DFT results

[r2SCAN] O-site Cl dopant in low-density a-InGaZnO4 (5.53 g/cc), charge +1, as a chloride ion, with Cl bonded to In at 2.50 Å, In at 2.80 Å (remark: a learned potential made the glass): highest harmonic wavenumber of the defect's atoms, with the host held = 272 cm-1, Bader charge of that Cl = -0.69 e